## intermediate in the aqueous cleavage of the Si-N bond of Si(OH)3-N(SiH3)2 (a cluster model of silicon nitride) by H3PO4 with H3O⁺, 3 further explicit waters, etchant at 1 mol/L, its parts already together, associative path; at this point: adduct
ωB97M-V/SMD//B3LYP-D4 results
Si-N Wiberg bond order (bond to the leaving group): 0.40
intrinsic atomic orbital charge on the central Si: 1.84 e
intrinsic atomic orbital charge on the leaving N: -1.10 e